Mn2Ru3Ga4 [P-3m1], (10-11) surface by r2SCAN meta-GGA (remark: perhaps lowered by a distortion) -> surface energy per unit area 1.30 J m⁻²